Calculated properties

When Cs1 Li4 P2 Rb1 [Pmm2] is calculated with PBEsol (remark: doubtful), the static dielectric constant is 12.7. When rhombohedral bismuth ferrite (+2% equibiaxial strain in (101̄0), other strain components zero) is calculated with PBEsol, the lowest optical phonon at the zone centre (negative if imaginary) is 77.31 cm⁻¹.